compound & space group & system & method & remark & result \\
\hline
Pt$_{2}$CuZn & P4/mmm & neutral zinc on the platinum site (Zn$_\text{Pt}$), 32-atom cell, from the pure elements & vdW-DF-cx & doubtful: it includes the strain energy of another functional's geometry & defect formation enthalpy ΔH$_{f}$ -0.28 eV \\
LaNiRhSn$_{2}$ & P4/nmm & - & GGA-PBEsol & without LO-TO splitting & ω$_{max}$(Γ) 241 1/cm \\
TaTi$_{2}$SnS$_{8}$ & P2/m & - & DFT-LDA & - & D(E) averaged from about 0.4 eV below to about 0.4 eV above E$_{F}$ 0.362 states/eV per atom \\
Hf4Ta3MoNb4 & I4mm & - & r²SCAN & - & ΔH$_{f}$ 0.05 eV atom⁻¹ \\